Computed values

polar Pca2_1 Hf0.5Zr0.5O2(001) slab between the (110) faces of two molybdenum electrodes shorted together, film of 8 cation layers, cation-ordered alloy, lattice-matched bcc Mo, sharp interfaces and a single domain, cubic fluorite as the P = 0 reference, upward polarization, one extra O atom between bottom-counted cation planes 7 and 8, areal density (1/79) Å⁻², no net charge in the cell, plane numbering starting at the interface P points away from
functional: r2SCAN+rVV10
remark: not checked against measurements; the defect may be spread over several sites
defect-induced band shift in cation layer 1 with respect to the Fermi level: 0.05 eV
defect-induced band shift in cation layer 2 with respect to the Fermi level: 0.12 eV
defect-induced band shift in cation layer 3 with respect to the Fermi level: 0.18 eV
defect-induced band shift in cation layer 4 with respect to the Fermi level: 0.24 eV
defect-induced band shift in cation layer 5 with respect to the Fermi level: 0.29 eV
defect-induced band shift in cation layer 6 with respect to the Fermi level: 0.30 eV

polar Pca2_1 Hf0.5Zr0.5O2(001) slab between the (110) faces of two chromium electrodes shorted together, 8 cation planes thick, ordered alloy, bcc Cr strained to fit the film, abrupt single-domain model, polarization counted from cubic fluorite, polarized from bottom to top, with one O moved from the film's outermost layer into the electrode at the top interface, one per 79 Å², neutral cell, planes counted from the interface that the polarization points away from
functional: r2SCAN+rVV10
remark: not checked against measurements; the electrode is strained by up to 5.4%
defect-induced band shift in cation layer 1 with respect to the Fermi level: -0.01 eV
defect-induced band shift in cation layer 2 with respect to the Fermi level: -0.02 eV
defect-induced band shift in cation layer 3 with respect to the Fermi level: -0.03 eV
defect-induced band shift in cation layer 4 with respect to the Fermi level: -0.04 eV
defect-induced band shift in cation layer 5 with respect to the Fermi level: -0.05 eV
defect-induced band shift in cation layer 6 with respect to the Fermi level: -0.07 eV

a shorted capacitor of polar (Pca21) HfO2 (001) between O-ended IrO2(100) electrodes, 8 cation planes thick, rutile IrO2 strained to fit the film, abrupt single-domain model, polarization counted from cubic fluorite, polarized from bottom to top, with one O moved from the film's outermost layer into the electrode at the top interface, one per 79 Å², neutral cell, planes counted from the interface that the polarization points away from
functional: r2SCAN+rVV10
remark: not checked against measurements; the electrode is strained by up to 5.1%; the film became distorted at an interface
defect-induced band shift in cation layer 1 with respect to the Fermi level: 0.03 eV
defect-induced band shift in cation layer 2 with respect to the Fermi level: 0.03 eV
defect-induced band shift in cation layer 3 with respect to the Fermi level: 0.05 eV
defect-induced band shift in cation layer 4 with respect to the Fermi level: 0.06 eV
defect-induced band shift in cation layer 5 with respect to the Fermi level: 0.07 eV
defect-induced band shift in cation layer 6 with respect to the Fermi level: 0.09 eV